Simulation summary

At the r²SCAN+rVV10 level, a substrate-free ZrO2 film with a thickness of 3 cation layers, cut parallel to the (111) plane of the polar Pca21 crystal (polar axis c, with 4 H2O taken up on each face and 1 × (H⁺ taken off on the positive face and H⁺ added on the negative face) per 46 Å² cell) (remark: not checked against measurements) shows a mid-film polar off-centering as a proportion of bulk, measured along the bulk off-centering direction of 113 % and a magnitude of the in-plane relative cation–anion displacement in the middle of the slab of 0.264 Å.